First-principles data

formula, system, functional, remark, result
amorphous Si3N4 with 4.3 NH2 and 4.3 NH per nm², "reaction N-H* + RuO4 → N-RuO3(OH)*, 1.16 nm² cell, gas at 10 Pa", transition-state theory on optB88-vdW//r2SCAN+rVV10, "r2SCAN+rVV10 missed its lab check on sticking probabilities; a lower path may exist; a spin crossing wasn't calculated; an electron probably moves on adsorption; its edge-sharing tetrahedra may be unusually reactive; its electronic state is in doubt; one patch of a glass that a learned potential made; the product can fall back, so it assumes a further step that takes 1 s; the slab has a lower form; with estimated vibrations", "log10 of the net rate per site in s⁻¹, ignoring competing reactions (150 °C) -11.2; log10 of the net rate per site in s⁻¹, ignoring competing reactions (250 °C) -11.6; log10 of the net rate per site in s⁻¹, ignoring competing reactions (350 °C) -11.8; log10 of the net rate per site in s⁻¹, ignoring competing reactions (450 °C) -12.0"
amorphous SiO₂ surface with an OH density of 4.1 nm⁻², "reaction [C4H10O3P]* + Ru(tmm)(CO)3 → [C4H10O3P]Ru(tmm)(CO)2* + CO (Ru(tmm)(CO)3 = tricarbonyl(trimethylenemethane)ruthenium) at a full inhibitor layer of butylphosphonic acid (bound by BuPO3H2 + OH* → PC4H10O3* + H2O; 3.4 per nm²), cell footprint 1.45 nm², gas pressure set to 10 Pa", transition-state theory on rev-vdW-DF2//r2SCAN+rVV10, not checked against measurements; an unconfirmed saddle; one patch of a glass that a learned potential made; the slab has a lower form; with estimated vibrations, "log10 of the net rate per site in s⁻¹, ignoring competing reactions (150 °C) -18.1; log10 of the net rate per site in s⁻¹, ignoring competing reactions (250 °C) -15.0; log10 of the net rate per site in s⁻¹, ignoring competing reactions (350 °C) -12.9"
amorphous Al2O3 with 7.2 OH per nm², "reaction O-H* + MoO2Cl2 → O-MoO2Cl* + HCl at a full inhibitor layer of bis(dimethylamino)dimethylsilane (bound by SiMe2(NMe2)2 + H* → SiC4H12N* + C2H7N; 1.8 per nm²), 1.11 nm² cell, gas at 10 Pa", transition-state theory on r2SCAN+rVV10, not checked against measurements; one patch of a glass that a learned potential made; the slab has a lower form; with estimated vibrations, "log10 of the net rate per site in s⁻¹, ignoring competing reactions (250 °C) 1.8; log10 of the net rate per site in s⁻¹, ignoring competing reactions (400 °C) 1.9; log10 of the net rate per site in s⁻¹, ignoring competing reactions (550 °C) 1.5"
bare W(110), "reaction Mo(NtBu)2(NMe2)2 → Mo(NtBu)(NMe2)2* + NtBu* (Mo(NtBu)2(NMe2)2 = bis(tert-butylimido)bis(dimethylamido)molybdenum) at a full inhibitor layer of bis(dimethylamino)dimethylsilane (bound by SiMe2(NMe2)2 → SiC4H12N* + C2H6N*; 1.3 per nm²), 1.48 nm² cell, gas at 10 Pa", transition-state theory on r2SCAN+rVV10, "not checked against measurements; from a constrained structure, not a true saddle; the final products' energy is unknown; the inhibitors move aside, over an unknown barrier; with estimated vibrations", "log10 of the net rate per site in s⁻¹, ignoring competing reactions (150 °C) -52.7; log10 of the net rate per site in s⁻¹, ignoring competing reactions (250 °C) -43.9; log10 of the net rate per site in s⁻¹, ignoring competing reactions (350 °C) -37.9"
clean Ru(0001) surface, "reaction RuO4 → RuO3* + O* at a full inhibitor layer of 3-hexyne (bound by hexyne → C6H9* + ½ H2; 3.2 per nm²), cell footprint 1.57 nm², gas pressure set to 10 Pa", transition-state theory on optB88-vdW//r2SCAN+rVV10, "not checked against measurements; from a constrained structure, not a true saddle; its electronic state is in doubt; the adsorbed precursor is ionized, so this holds only at about one per cell; the top may be a constrained point on the way into the layer; with estimated vibrations", "log10 of the net rate per site in s⁻¹, ignoring competing reactions (150 °C) 4.3; log10 of the net rate per site in s⁻¹, ignoring competing reactions (250 °C) 4.3; log10 of the net rate per site in s⁻¹, ignoring competing reactions (350 °C) 4.2"
bare TiN(100), "reaction [C5H7O2]* + MoOCl4 → Cl* + [C5H7O2]MoOCl3* at a full inhibitor layer of acetylacetone (enol) (bound by Hacac → C5H7O2* + ½ H2; 3.4 per nm²), 1.78 nm² cell, gas at 10 Pa", transition-state theory on r2SCAN+rVV10, "not checked against measurements; each molecule is taken to wait as the bound ion; from a constrained structure, not a true saddle; in the adsorbed product the ligand only bridges to the surface; its electronic state is in doubt; the adsorbed precursor is ionized, so this holds only at about one per cell; the product can fall back, so it assumes a further step that takes 1 s; the top may be a constrained point on the way into the layer; with estimated vibrations", "log10 of the net rate per site in s⁻¹, ignoring competing reactions (250 °C) -22.1; log10 of the net rate per site in s⁻¹, ignoring competing reactions (400 °C) -17.5; log10 of the net rate per site in s⁻¹, ignoring competing reactions (550 °C) -14.7"
amorphous HfO2 with 6.7 OH per nm², "reaction C6H13S* + H2O → HexSH + OH* at a full inhibitor layer of hexanethiol (bound by HexSH + OH* → C6H13S* + H2O; 4.2 per nm²), 1.19 nm² cell, gas at 10 Pa", transition-state theory on HSE06-D3(BJ)//r2SCAN+rVV10, r2SCAN+rVV10 missed its lab check on layers' densities and losses; one patch of a glass that a learned potential made; the loss may only thin the layer, "log10 of the net rate per site in s⁻¹, ignoring competing reactions (150 °C) -3.6; log10 of the net rate per site in s⁻¹, ignoring competing reactions (250 °C) -2.6; log10 of the net rate per site in s⁻¹, ignoring competing reactions (350 °C) -1.9; log10 of the net rate per site in s⁻¹, ignoring competing reactions (450 °C) -1.4"